Simulation summary

Within r2SCAN+rVV10, the (010) facet of Cs$_{4}$RuO$_{4}$ (space group C2/m, monoclinic) (13.2 Å thick layer) (remark: doubtful: it includes the strain energy of another functional's geometry) is found to have a surface energy γ of 0.55 J/m2.